bare C54-TiSi2(001), Ti atom (in Cl3Ti; bonded to 3 Cl, and to 2 Si and 2 Ti of the surface) of reacted TiCl4 (split into Cl3Ti (on Si and Ti) and Cl (on Ti)), coverage 0.64 per nm² by r2SCAN ΔSCF on r2SCAN+rVV10 geometries (remark: its lab check passed, but had no case like this; the thin slab distorts; the surface is metastable, as it has a lower form; its calibration, in a metal, may not carry over; other products may be lower; less sure for a transition metal in a compound) → Ti 2p3/2 core-level binding energy (CLBE, Fermi-level reference, aligned to one measured peak) 454.41 eV
bare TiN(100), surface Ti atom (bonded to 5 N, and to 2 C of the adsorbate; 0.4 Å above the adsorbate-free surface's top heavy atom) beside intact adsorbed 3-hexyne, coverage 0.86 per nm² by RPBE ΔSCF on r2SCAN+rVV10 geometries (remark: its lab check passed, but had no case like this; its calibration, in a metal, may not carry over; a bond of the surface opens) → Ti 2p3/2 core-level binding energy (CLBE, Fermi-level reference, aligned to one measured peak) 454.76 eV